[r²SCAN+rVV10] amorphous SiO2 film surface with an areal OH density of 4.1/nm², Mo(CO)6 adsorbed on a full inhibitor layer of benzotriazole (bound by benzotriazole + OH* → C6H4N3* + H2O; 2.1 per nm²), less one molecule per cell,, 1.45 nm² cell (remark: one patch of a glass that a learned potential made; the reference layer relaxed to a lower form; the slab has a lower form): shortest O–O distance between the molecule and the surface = 2.84 angstrom, vertical distance of the precursor's Mo above the undisturbed layer's highest heavy atom = 0.6 angstrom, q_Bader of the adsorbed molecule = -0.02 e